| Formula | System | Functional | Remark | Shortest bond from adsorbate C to surface Pt [Å] | Largest Al-C bond length change upon adsorption [Å] | Largest C-H bond length change upon adsorption [Å] |
|---|---|---|---|---|---|---|
| AlMe3 adsorbed on bare Pt(111) | coverage 0.94 per nm², intact | r²SCAN+rVV10 | at best metastable, as a reacted form is lower in r2SCAN+rVV10 | 2.08 | 0.153 | 0.024 |